Ag$_3$SbO$_4$ (P$\bar{4}$3n, #218), +2% strain along [110], no Poisson relaxation
functional: DFT (PBEsol)
lowest optical phonon frequency at Γ (imaginary shown as negative): 25.34 cm⁻¹

Sr$_4$Bi$_2$O (I4mm, #107)
functional: DFT (r2SCAN)
lowest optical phonon frequency at Γ (imaginary shown as negative): 54.38 cm⁻¹
orientationally averaged electronic relative permittivity ε$_r$,∞: 8.084
zero-frequency electronic refractive index (directional average): 2.843

BaSrCdAs$_2$ (Cmc2$_1$, #36), (001) plane strained biaxially by -1%
functional: hybrid DFT (HSE06)
lowest optical phonon frequency at Γ (imaginary shown as negative): 62.28 cm⁻¹

orthorhombic mercuric oxide
functional: rVV10
lowest optical phonon frequency at Γ (imaginary shown as negative): 36.18 cm⁻¹

Ir2Ag3 (R-3m)
functional: DFT (r2SCAN)
lowest optical phonon frequency at Γ (imaginary shown as negative): 35.87 cm⁻¹

mercury telluride (P4$_2$/mnm, #136)
functional: optPBE-vdW
lowest optical phonon frequency at Γ (imaginary shown as negative): -26.16 cm⁻¹

Ga$_3$AlPN$_3$ (Pm, #6), -1.6% [100] uniaxial strain
functional: SevenNet-0 (machine-learned potential)
lowest optical phonon frequency at Γ (imaginary shown as negative): 90.30 cm⁻¹

AuCuGa$_4$ (P4/mmm, #123)
functional: DFT (PBEsol)
lowest optical phonon frequency at Γ (imaginary shown as negative): 70.50 cm⁻¹
basal-plane ρ$_e$-ph at 300 K: 9.433 μΩ-cm
c-axis resistivity due to electron-phonon scattering at 300 K: 11.82 μΩ-cm
λ: 0.485
mean free path of electrons at 300 K: 11.23 nm

NaAgAl$_2$S$_4$ (I$\bar{4}$, #82), (001) plane strained biaxially by +2%
functional: HISS
lowest optical phonon frequency at Γ (imaginary shown as negative): 63.89 cm⁻¹

CdIn$_2$SiN$_4$ (I$\bar{4}$2m, #121), at p = 15 GPa
functional: DFT-LDA
lowest optical phonon frequency at Γ (imaginary shown as negative): 116.0 cm⁻¹

ScTiP$_2$ (R$\bar{3}$m, #166)
functional: MACE-MPA-0 (machine-learned potential)
lowest optical phonon frequency at Γ (imaginary shown as negative): 165.7 cm⁻¹

Pt5Au (P4/mmm), +1.2% biaxial strain in the (001) plane
functional: EAM (force field)
lowest optical phonon frequency at Γ (imaginary shown as negative): 50.34 cm⁻¹